Calculated properties

## monoclinic Ga$_{2}$O$_{3}$, N–vacancy defect pair (N$_{\mathrm{O}}$–V$_{\mathrm{O}}$), O sites with 4 Ga ligands, mean bond length 2.01 Å, and 3 Ga ligands, mean bond length 1.87 Å, net spin moment 1 μB when the charge is 0 and 0 μB when it is -1, metastable geometry at charge 0
HISS results
remark: one charge is never the lowest (negative U); the host also self-traps holes; from an extrapolated curve; such barriers missed their lab check, and real ones can be far lower
E$_{b}$,p (classical, CC diagram, q = -1 before capture): 0.69 eV

## alpha-Al$_{2}$O$_{3}$ [R-3c], Cu interstitial defect, M$_{tot}$ = 1 μ_B at q = 0, M$_{tot}$ = 0 μ_B at q = -1, metastable state at q = -1
r2SCAN results
remark: one charge is never the lowest (negative U); from an extrapolated curve; such barriers missed their lab check, and real ones can be far lower
classical electron capture barrier at charge 0 from the configuration coordinate diagram: 0.08 eV
Marcus activation energy for electron capture by the defect in charge state 0: 0.13 eV

## InGaZnO4 [P2/m], N on O's site next to Sn on In's site, with its cations ordered, on the In site with 6 O neighbours at a mean 2.19 Å and the O site with 1 Ga + 3 In neighbours at a mean 2.15 Å, net spin 1 μB at charge +3 and 2 μB at charge +2, in a metastable form at charge +2
DD-r2SCAN results
remark: it has rearranged away from the named sites; one charge is never the lowest (negative U); the pair isn't bound at some charges; one vibration describes it poorly; such barriers missed their lab check, and real ones can be far lower
E$_{b}$,p (classical, CC diagram, q = +2 before capture): 1.26 eV

## tetragonal rutile SnO$_{2}$, Sn-site vacancy, spin magnetic moments of 1 and 0 μB in charge states -3 and -4, respectively
HISS results
remark: an unsure charge correction; such barriers missed their lab check, and real ones can be far lower
classical electron capture barrier at charge -3 from the configuration coordinate diagram: 0.06 eV
Marcus activation energy for electron capture by the defect in charge state -3: 0.05 eV
Marcus barrier for valence-band hole capture by the -4 charge state: 0.51 eV

## cubic diamond (C), nitrogen–vacancy centre (N$_{\mathrm{C}}$–V$_{\mathrm{C}}$), spin magnetic moments of 2 and 1 μB in charge states -1 and -2, respectively
HSE06 results
remark: from an extrapolated curve; such barriers missed their lab check, and real ones can be far lower
classical electron capture barrier at charge -1 from the configuration coordinate diagram: 0.18 eV

## diamond-cubic Ge, Bi–P defect pair (Bi$_{\mathrm{Ge}}$–P$_{\mathrm{Ge}}$), spin magnetic moments of 0 and 1 μB in charge states +2 and +1, respectively
HSE06 results
remark: one charge is never the lowest (negative U); the pair isn't bound at some charges; such barriers missed their lab check, and real ones can be far lower
E$_{b}$,p (classical, CC diagram, q = +1 before capture): 0.01 eV

## wurtzite ZnO [P6$_{3}$mc], Os atom occupying a Zn lattice site, M$_{tot}$ = 2 μ_B at q = +2, M$_{tot}$ = 3 μ_B at q = +1, metastable state at q = +2
r2SCAN results
remark: a lower electronic state was found; the spin is unsure; such barriers missed their lab check, and real ones can be far lower
E$_{b}$,p (classical, CC diagram, q = +1 before capture): 0.02 eV

## HfZrO4 [Pc], Rh on Hf's site, net spin 1 μB at charge -4 and 0 μB at charge -5, in a metastable form at charge -4
HSE06 results
remark: it has rearranged away from the named sites; one charge is never the lowest (negative U); such barriers missed their lab check, and real ones can be far lower
classical electron capture barrier at charge -4 from the configuration coordinate diagram: 0.01 eV
Marcus activation energy for electron capture by the defect in charge state -4: 0.01 eV

## cubic Y$_{2}$O$_{3}$, Co atom occupying an Y lattice site, Y sublattice position coordinated by 6 O atoms, mean separation 2.28 Å, total spin magnetization 3 μB (charge state -1), 2 μB (charge state -2), metastable state of the -1 defect
r2SCAN results
remark: a real capture probably passes through an excited state; one vibration describes it poorly; the carrier changes its orbital on the way; the host also self-traps holes; from an extrapolated curve; such barriers missed their lab check, and real ones can be far lower
E$_{b}$,p (classical, CC diagram, q = -2 before capture): 1.87 eV
Marcus barrier for valence-band hole capture by the -2 charge state: 1.08 eV

## zinc-blende GaAs [F-43m], Os on Ga's site, net spin 1 μB at charge 0 and 2 μB at charge -1
r2SCAN results
remark: the spin is unsure; one charge would lose its carrier to a band; such barriers missed their lab check, and real ones can be far lower
classical electron capture barrier at charge 0 from the configuration coordinate diagram: 0.11 eV
Marcus activation energy for electron capture by the defect in charge state 0: 0.11 eV
Marcus barrier for valence-band hole capture by the -1 charge state: 1.64 eV

## 3C-SiC [F-43m], native C interstitial, spin magnetic moments of 0 and 1 μB in charge states +2 and +1, respectively
HISS results
remark: the carrier changes its orbital on the way; from an extrapolated curve; such barriers missed their lab check, and real ones can be far lower
classical electron capture barrier at charge +2 from the configuration coordinate diagram: 0.28 eV

## rutile GeO$_{2}$ [P4$_{2}$/mnm], Fe atom occupying a Ge lattice site, spin magnetic moments of 3 and 2 μB in charge states +1 and 0, respectively
r2SCAN results
remark: one charge would lose its carrier to a band; such barriers missed their lab check, and real ones can be far lower
classical electron capture barrier at charge +1 from the configuration coordinate diagram: 1.54 eV
E$_{b}$,p (classical, CC diagram, q = 0 before capture): 0.21 eV

## monoclinic HfO$_{2}$, Ti–H defect pair (Ti$_{\mathrm{Hf}}$–H$_{\mathrm{i}}$), M$_{tot}$ = 0 μ_B at q = -1, M$_{tot}$ = 1 μ_B at q = -2, metastable state at q = -1
HISS results
remark: one charge is never the lowest (negative U); the pair isn't bound at some charges; such barriers missed their lab check, and real ones can be far lower
classical electron capture barrier at charge -1 from the configuration coordinate diagram: 0.33 eV
Marcus activation energy for electron capture by the defect in charge state -1: 0.37 eV

## CuAu-I ordered InGaAs2 [P-4m2], Cu on Ga's site, net spin 1 μB at charge -1 and 0 μB at charge -2
HISS results
remark: from an extrapolated curve; such barriers missed their lab check, and real ones can be far lower
E$_{b}$,p (classical, CC diagram, q = -2 before capture): 0.46 eV

## cubic MgO [Fm-3m], Mn atom occupying a Mg lattice site, spin magnetic moments of 3 and 4 μB in charge states +2 and +1, respectively
HISS results
remark: such barriers missed their lab check, and real ones can be far lower
E$_{b}$,p (classical, CC diagram, q = +1 before capture): 0.01 eV
Marcus barrier for valence-band hole capture by the +1 charge state: 0.00 eV

## bixbyite In2O3 [Ia-3], Re on In's site, on the In site with 6 O neighbours at a mean 2.19 Å, net spin 1 μB at charge +3 and 2 μB at charge +2
HSE06 results
remark: the host also self-traps holes; from an extrapolated curve; such barriers missed their lab check, and real ones can be far lower
E$_{b}$,p (classical, CC diagram, q = +2 before capture): 0.10 eV

## anatase TiO$_{2}$, Sn atom occupying a Ti lattice site, spin magnetic moments of 1 and 0 μB in charge states +1 and 0, respectively
r2SCAN results
remark: one charge would lose its carrier to a band; such barriers missed their lab check, and real ones can be far lower
classical electron capture barrier at charge +1 from the configuration coordinate diagram: 0.54 eV

## diamond cubic Si [Fd-3m], Ga on Si's site next to In on Si's site, net spin 0 μB at charge 0 and 1 μB at charge -1
HSE06 results
remark: from an extrapolated curve; such barriers missed their lab check, and real ones can be far lower
classical electron capture barrier at charge 0 from the configuration coordinate diagram: 0.05 eV

## zinc-blende ZnS [F-43m], Au on Zn's site, net spin 2 μB at charge +1 and 1 μB at charge 0
HSE06 results
remark: from an extrapolated curve; such barriers missed their lab check, and real ones can be far lower
E$_{b}$,p (classical, CC diagram, q = 0 before capture): 0.00 eV

## monoclinic ZrO$_{2}$, native Zr interstitial, spin magnetic moments of 1 and 0 μB in charge states +1 and 0, respectively
r2SCAN results
remark: such barriers missed their lab check, and real ones can be far lower
classical electron capture barrier at charge +1 from the configuration coordinate diagram: 0.00 eV
Marcus activation energy for electron capture by the defect in charge state +1: 0.00 eV

## wurtzite AlN [P63mc], Hf on Al's site next to a vacancy of N, net spin 1 μB at charge -1 and 0 μB at charge -2
DD-r2SCAN results
remark: such barriers missed their lab check, and real ones can be far lower
classical electron capture barrier at charge -1 from the configuration coordinate diagram: 0.11 eV
Marcus activation energy for electron capture by the defect in charge state -1: 0.10 eV

## α-GaN, Fe–Sn defect pair (Fe$_{\mathrm{Ga}}$–Sn$_{\mathrm{Ga}}$), M$_{tot}$ = 5 μ_B at q = +1, M$_{tot}$ = 4 μ_B at q = 0, metastable state at q = 0
HISS results
remark: such barriers missed their lab check, and real ones can be far lower
classical electron capture barrier at charge +1 from the configuration coordinate diagram: 0.64 eV
Marcus activation energy for electron capture by the defect in charge state +1: 0.55 eV
E$_{b}$,p (classical, CC diagram, q = 0 before capture): 1.11 eV
Marcus barrier for valence-band hole capture by the 0 charge state: 1.14 eV

## rhombohedral LaAlO$_{3}$, La-site vacancy, spin magnetic moments of 4 and 3 μB in charge states +1 and 0, respectively
HSE06 results
remark: the spin is unsure; a real capture probably passes through an excited state; from an extrapolated curve; such barriers missed their lab check, and real ones can be far lower
E$_{b}$,p (classical, CC diagram, q = 0 before capture): 0.12 eV
Marcus barrier for valence-band hole capture by the 0 charge state: 0.12 eV

## α-quartz SiO2 [P3221], P on Si's site next to P on Si's site, net spin 1 μB at charge -1 and 0 μB at charge -2, in a metastable form at charge -1
r2SCAN results
remark: one charge is never the lowest (negative U); one vibration describes it poorly; such barriers missed their lab check, and real ones can be far lower
classical electron capture barrier at charge -1 from the configuration coordinate diagram: 0.00 eV
Marcus activation energy for electron capture by the defect in charge state -1: 0.00 eV
Marcus barrier for valence-band hole capture by the -2 charge state: 1.42 eV